DFT results

* Na2TcPb [P-6m2]: DFT-r2SCAN volume per atom 25.3 Å³/atom
* MnFeO2(OH) [Cmc21]: r2SCAN+U+rVV10 maximum local magnetic moment 4.19 Bohr magnetons, spontaneous magnetization 0.00 T, energy by which FM order is favored over the best competing order -150 meV per magnetic atom
* Zn2FeScO5 [Pm]: r2SCAN+U energy by which FM order is favored over the best competing order -171 meV per magnetic atom
* Fe7Al8 [P4/mmm], double counting: fixed, bands: pbesol, kelvin: 600: PBEsol+DMFT at 600 K with a fixed double counting percentage of magnetic-ion-derived states at the poorer edge of the DMFT gap Eg, reported as 0 if Eg is zero or set by a wide band 0.00 %